DFT results

Q: What does r2SCAN+D3(BJ)-ATM give for neutral Te on the S site (site 2 of 7) in W3VS7Te (P3m1, #156) (calculated in a cell of 36 atoms)?
A: The density of states within about 0.4 eV of the Fermi level is 0.117 states/eV per atom, the spin polarisation near the Fermi level is -51.40 %, the net spin moment of the cell is 2.996 μB and the largest spin moment on one atom is 0.902 μB.

Q: What does r2SCAN give for Zn3Sn2SiO9 (C2, #5)?
A: The formation energy is -1.80 eV/atom.

Task: estimate the mBJ result for Sn substituting for Be in zinc-blende BeS (F-43m) (1 in 27).
Answer: calculated widest gap near the Fermi level 2.332 eV and calculated gap between filled and empty levels 1.214 eV
When undoped BeS (F-43m) is measured, the band gap is 5.5 eV.

Q: What does r2SCAN+SOC give for the Hf2CN(100) surface (P4/nmm, #129) (9.7 Å thin film) (remark: doubtful: it includes the strain energy of another functional's geometry)?
A: The surface energy is 3.51 J/m2.

Task: estimate the r2SCAN+D3(BJ)-ATM result for In8Te3Se4S (Pm, #6).
Answer: calculated widest gap near the Fermi level 0.792 eV and calculated gap between filled and empty levels 0.792 eV

Task: estimate the PBEsol result for the AcScTeO6(11-20) surface (P312, #149) (8.0 Å thin film).
Answer: ionization potential 6.59 eV

Task: estimate the BLYP result for neutral Li on the Sc site in LiScNiSi (F-43m, #216) (calculated in a cell of 32 atoms).
Answer: calculated widest gap near the Fermi level 0.540 eV and calculated gap between filled and empty levels 0.000 eV

Q: What does v2-sregTM give for the Ba2Pd6SiAs(11-20) surface (R-3m, #166) (10.0 Å thin film)?
A: The density of states within about 0.2 eV of the Fermi level is 0.303 states/eV per atom.

Task: estimate the vdW-DF2 result for a Nb atom occupying a Ta lattice site (site 2 of 2) in TaZn3 (P63/mmc, #194) (1/12 substitution) (remark: doubtful: it includes the strain energy of another functional's geometry).
Answer: substitution energy -0.48 eV

Task: estimate the rev-vdW-DF2 result for Co5Pd3 (I4/mmm, #139) (remark: doubtful: it includes the strain energy of another functional's geometry).
Answer: formation energy 0.10 eV/atom

Q: What does r2SCAN give for V3Mo (Fm-3m, #225)?
A: The density of states within about 0.2 eV of the Fermi level is 1.400 states/eV per atom and the mean Fermi velocity is 4.247 10⁵ m/s.

Q: What does r2SCAN give for the In4AlP2As3(010) surface (Cm, #8) (4.2 Å thin film)?
A: The ionization potential is 5.58 eV.

Task: estimate the LDA result for a neutral vacant Li site in K2Li2PbO4 (C2/m, #12) (27-atom supercell, elemental reference states) (remark: doubtful: it includes the strain energy of another functional's geometry).
Answer: formation energy 4.62 eV

Q: What does SevenNet-0 (machine-learned potential) give for the BaCoSi2(100) surface (Pmmn, #59) (5.8 Å thin film)?
A: The surface energy is 0.71 J/m2.

Task: estimate the r2SCAN result for Ba2SiSe2S3 (Cm) (remark: doubtful: the cell and its end members may not have kept one structure).
Answer: energy of mixing from Ba2SiSe5 and Ba2SiS5 in the Cm structure -24.11 meV/atom

Task: estimate the HSE06 result for a Mn atom occupying a Cu lattice site in 2H-YCuO2 (P63/mmc, #194) (1/8 substitution).
Answer: calculated widest gap near the Fermi level 1.463 eV, calculated gap between filled and empty levels 1.430 eV, net spin moment of the cell 4 μB and largest spin moment on one atom 3.638 μB
In experiments on undoped YCuO2 (phase not stated), the optical gap is 3.5 eV.

Task: estimate the HISS result for the Sc3Zn4Si2(10-10) surface (P-62m, #189) (11.1 Å thin film).
Answer: work function 3.39 eV

Q: What does PBEsol+U give for a Cd atom occupying a Si lattice site (6-fold site) in benitoite-type BaSi4O9 (1/8 substitution)?
A: The net spin moment of the cell is 2 μB and the largest spin moment on one atom is 0.226 μB.

Q: What does HSE12 give for the Al2PSb(110) surface (I-42d, #122) (6.2 Å thin film) (remark: doubtful: it includes the strain energy of another functional's geometry)?
A: The surface energy is 0.83 J/m2.

Q: What does PBEsol give for a neutral vacant Sc site (site 2 of 2) in Sc2In3Ga3N8 (Cm, #8) (calculated in a cell of 32 atoms) (remark: doubtful: the cell, or its vacuum, may be too small for this result)?
A: The net spin moment of the cell is 1 μB and the largest spin moment on one atom is 0.523 μB.

Q: What does SCAN give for Pt4PdCu7 (P-3m1, #164)?
A: The density of states within about 0.4 eV of the Fermi level is 0.381 states/eV per atom.

Q: What does HSE06 give for a Pd atom occupying a Zn lattice site in wurtzite zinc oxide (1/18 substitution) (remark: doubtful: it includes the strain energy of another functional's geometry)?
A: The substitution energy is 4.36 eV.

Task: estimate the r2SCAN result for the CoIn(10-10) surface (P6/mmm, #191) (10.4 Å thin film).
Answer: density of states within about 0.2 eV of the Fermi level 0.436 states/eV per atom and largest spin moment on one atom 1.865 μB

Task: estimate the PBEsol result for the Nb4B2SnAs(11-20) surface (P-6m2, #187) (6.6 Å thin film).
Answer: work function 4.07 eV

Q: What does PET-MAD-S 1.6 (machine-learned potential) give for HfCu2Si2 (I4/mmm, #139)?
A: The bulk modulus is 152 GPa.

Task: estimate the AM05 result for a neutral vacant Cs site in CsNa2SbSe4 (I-42m, #121) (calculated in a cell of 32 atoms) (remark: doubtful).
Answer: net spin moment of the cell 0.373 μB and largest spin moment on one atom 0.053 μB

Task: estimate the SevenNet-l3i5 (machine-learned potential) result for Sc2SbS (R-3m, #166).
Answer: elastic constant C44 42.28 GPa, Poisson's ratio (Hill average) 0.333, longitudinal speed of sound in a polycrystal 5.338 km/s, transverse speed of sound in a polycrystal 2.672 km/s and elastic Debye temperature 320.9 K

Task: estimate the HSE06 result for a (101) film of TiAg (ca. 14 Å thick, outermost silver exchanged for gold).
Answer: work function 4.38 eV

Task: estimate the HSE06 result for a (10-10) film of Ca2MgRh3 (around 10 Å in thickness, indices relative to the ordered structure's axes).
Answer: density of states within about 0.2 eV of the Fermi level 0.404 states/eV per atom

Task: estimate the PBEsol result for the BaCaZn2Ge2(11-20) surface (P-3m1, #164) (8.7 Å thin film).
Answer: density of states within about 0.2 eV of the Fermi level 0.172 states/eV per atom

Q: What does r2SCAN give for an Ag atom occupying a Pt lattice site (next to 12 Pt) in MoPt4 (I4/mmm, #139) (with 2.78% silver)?
A: The lattice constant a is 2.755 Å, the lattice constant c is 20.14 Å, the mean distance from the doped site to its 12 nearest neighbours is 2.820 Å and the change in volume per atom is 0.294 %.

Q: What does LDA give for a neutral vacant S site (next to 6 Y) in MgY2S3 (P-3m1, #164) (24-atom supercell, elemental reference states) (remark: doubtful: it includes the strain energy of another functional's geometry)?
A: The formation energy is 5.11 eV.